BiInSe2 in C2/m, (001) surface, ending in BiSe over In by r2SCAN+rVV10 => work function 4.23 eV
CaLa3Au2 intermetallic in Pmc21, (0 1 1)-oriented surface, terminated by LaAu over Ca by r2SCAN => work function 2.97 eV
(1 0 -1) AgCu2O10S2 surface in C2/m, terminated by a half-occupied layer of Ag over O by r2SCAN => work function 7.97 eV
yttrium palladium silicide (Y3Pd2Si3) in Cmcm, (0 1 0)-oriented surface, terminated by 2 Y over 2 Si by r2SCAN => work function 3.27 eV
scandium iridium boride (ScIr3B4) in P63/m, (0001)-oriented surface, terminated by B over ScIr3B3 by r2SCAN => work function 4.95 eV
SmZn intermetallic in Pm-3m, (1 1 0)-oriented surface, terminated by SmZn over SmZn by r2SCAN => work function 3.32 eV
scandium copper germanide (Sc3Cu4Ge4) in Immm, (1 2 1)-oriented surface, terminated by Cu over Ge by r2SCAN => work function 4.33 eV
Ti3W intermetallic in P21/m, (0 1 2)-oriented surface, terminated by Ti3W over Ti3W by r2SCAN => work function 4.39 eV
(1 0 1) B2Fe5P surface in I4/mcm, terminated by a half-occupied layer of P over Fe by r2SCAN => work function 4.67 eV
La6PtSn2 intermetallic in P-62m, (10-10)-oriented surface, terminated by La over Sn and La by r2SCAN => work function 2.72 eV
Ag8In intermetallic in I4/mmm, (1 1 0)-oriented surface, terminated by 3 Ag over 3 Ag by r2SCAN => work function 4.11 eV
titanium chromium silicide (Ti4CrSi3) in I4/mcm, (2 1 1)-oriented surface, terminated by Ti over 2 Ti by r2SCAN => work function 3.51 eV